[TASK on r2SCAN geometries] β-Ga2O3 (C2/m) with Nb on 1.67% of the Ga sites (6.3×10²⁰ cm⁻³), periodic array of neutral dopants, site beside 6 O, at the undoped r2SCAN lattice, site symmetry m, no spin-orbit coupling (remark: not checked against measurements; dopant states pin the Fermi level, so the carrier count is an estimate): theoretical mean height above the valence band edge of the majority-spin impurity band in the forbidden gap = 3.79 eV, theoretical E_min − E_VBM for the majority-spin impurity band in the gap = 3.78 eV, theoretical top of the spin-up (majority) in-gap impurity band, referenced to the valence band top = 3.79 eV, occupation of the spin-up (majority) impurity band in the bandgap = 100 %, in-gap IB weight on Nb (majority spin, ↑) = 81 %, combined contribution of the sites adjacent to the Nb dopant to the spin-majority defect band in the gap = 9 %